1. La2B8O15 in P2/c, (110) surface: DFT-r2SCAN ionisation energy 6.98 eV
2. NaNbF6 in R-3: DFT-HSE06 calculated minimum direct energy gap 7.75 eV
3. CsZr14Ga4Sn2Si8 in Immm, (001) surface: DFT-r2SCAN surface energy σ 0.28 J/m²
4. Li12Mg3Hf2Zr7N18 in Cm: DFT-HSE06 calculated band-gap energy (incl. SOC) 2.86 eV